According to HSE, interstitial F in zinc-blende InP [F-43m] (charge -1) has a distance from F to In (the 4 nearest In) of 2.42 Å, a stretching force constant between F and In (the 4 nearest In) of 0.3 eV/Å², a distance from F to P (the 6 nearest P) of 3.04 Å and a stretching force constant between F and P (the 6 nearest P) of 1.5 eV/Å².
At the r²SCAN level, F$_\text{i}$ in bixbyite In$_{2}$O$_{3}$ [Ia$\bar{3}$, No. 206] (charge state -1) shows a distance from F to In (the 3 nearest In) of 2.24 Å, a stretching force constant between F and In (the 3 nearest In) of 3.0 eV/Å², a distance from F to In (the 4th nearest In) of 2.42 Å, a stretching force constant between F and In (the 4th nearest In) of 0.1 eV/Å², a distance from F to O (the 3 nearest O) of 2.45 Å and a stretching force constant between F and O (the 3 nearest O) of 4.3 eV/Å².